DFT results

| Formula | Symmetry | Theory | Remark | Directionally averaged hole effective mass (harmonic mean) [m_0] |
|---|---|---|---|---|
| Zn2Cd2SSe2Te | Amm2 | TASK | - | 0.322 |
| CuCNSe | R3m, rhombohedral | HSE06 | - | 0.534 |
| Fr₂ThI₆ | P3̄m1, trigonal | HSE06 | doubtful | 1.203 |
| Li₃WO₃F₃ | R3, rhombohedral | PBEsol | doubtful | 3.470 |